Simulation summary

Mo2TaTi (No. 44), (010) surface plane, 6.7 Å film; GGA-PBEsol; surface energy per unit area: 2.81 J m⁻²
NbReS4, sheet; SCAN; VBM depth below vacuum: 5.99 eV
Ba2ZrPbO6 (Fm-3m), La substituting for Ba, 1 in 8; r2SCAN meta-GGA (remark: doubtful: the moment doesn't fit the electron count, so bands are partly filled on this k-mesh); net μ_spin per cell: 0.630 Bohr magnetons; highest spin magnetic moment among all atomic sites: 0.046 Bohr magnetons
Ge2STe (Cm), Cu substituting for Ge (site 4 of 4), 1 in 16; GGA-PBEsol; cell length a: 7.135 Å; lattice constant b: 3.938 Å; unit cell dimension c: 13.10 Å; doped-site bond distance d_avg, averaged over the 6 nearest neighbours: 2.939 Å; volume change per atom: -1.139 %
GeN6Si2Zn3 (No. 157); PET-MAD-S 1.6+D3(BJ) (machine-learned potential); frequency of the lowest Γ-point optical mode (negative values denote imaginary frequencies): 151.2 cm⁻¹
B2CNi2Y (No. 139), (100) surface plane, 7.1 Å film; GGA-PBE; surface energy per unit area: 2.13 J m⁻²
MgHg2STe2 (P3m1), V substituting for Mg, 1 in 4; GGA-PBEsol; energy of substitution: 2.04 eV
Al2CFe6 (No. 123), iron-site molybdenum (14-fold site), 1 in 24; GGA-PBEsol; energy of substitution: 1.05 eV
Ge2PbSi (No. 115), silicon-site gallium, 1 in 8; r2SCAN meta-GGA (remark: doubtful); D(E) averaged from about 0.4 eV below to about 0.4 eV above E_F: 0.136 states/eV per atom
BaPbSSe (No. 160), (11-20) surface plane, 9.0 Å film; GGA-PBEsol (remark: doubtful: it includes the strain energy of another functional's geometry); surface energy per unit area: 0.44 J m⁻²
B4ReV (No. 187); GGA-PBE; D(E) averaged from about 0.4 eV below to about 0.4 eV above E_F: 0.299 states/eV per atom
trirutile CoO6Sb2; GGA-PBEsol; cell length a: 4.660 Å; unit cell dimension c: 9.378 Å; ρ: 6.499 g/cm^3; mean NN distance: 2.006 Å; shortest interatomic contact: 2.005 Å [measured: a = 4.654, c = 9.28 Å (trirutile)]
In2SeTe (No. 160), sheet, 1 layer; r²SCAN+rVV10 (remark: doubtful); VBM depth below vacuum: 5.90 eV
Hg4SSe3 (No. 215); revPBE (remark: doubtful: it includes the strain energy of another functional's geometry); mixing enthalpy with respect to F-43m HgSe and F-43m HgS: 3.768 meV atom⁻¹
CNTa2 (No. 156), neutral missing tantalum atom (next to 3 C and 1 N), 36-atom cell; GGA-PBE; D(E) averaged from about 0.4 eV below to about 0.4 eV above E_F: 0.509 states/eV per atom
chalcopyrite As2GeZn; PET-OMAD-S+D3(BJ) (machine-learned potential); ΔH_f: -0.07 eV/atom [measured: formation enthalpy = -73.2 kJ/mol]